DFT results

Compound  System  Method  Remark  Phonon frequency (below which 50% of the heat is carried) [THz]  Phonon mean free path (below which 50% of the heat is carried) [nm]
cubic boron monoarsenide  substitutional P impurity at the B site (P_B), charge +1, 1 unpaired electron, no free-carrier scattering, 1e20 defects/cm³, 300 K, relaxation-time approximation  HSE06 (partly with r2SCAN force constants) + T-matrix and Boltzmann transport  the same calculation in r2SCAN missed its lab check on dopants that give free carriers; leaves out scattering by the defect's spin or reorientation; rough, as its electronic state depends on the k-points  4.9  150